Simulation summary

[PBE] LaScP (space group I4/mmm, No. 139) (remark: doubtful: the average over energy may be far from the value at the Fermi level itself, and can even change the other way): density of states within about 0.2 eV of the Fermi level = 1.335 states/eV per atom
[TPSS] ordered PtSi₀.₂₅Ge₀.₇₅ (space group Pm, No. 6): density of states within about 0.2 eV of the Fermi level = 0.249 states/eV per atom